Calculated properties

interstitial N near the interface of SiO2 on Si3N4, 1.7 Å into the amorphous SiO2 from interface 1, bonded to 3 Si at charge +1, bonded to 2 Si at charge -3 by TASK (remark: one site in one model; one charge is only metastable; includes a wider rearrangement of the stack; the defect moves or rebonds away from this site; not converged with the cell's size; the same calculation in HSE06 missed its lab check) → transition level above valence band of amorphous Si3N4 (+1/0) -0.66 eV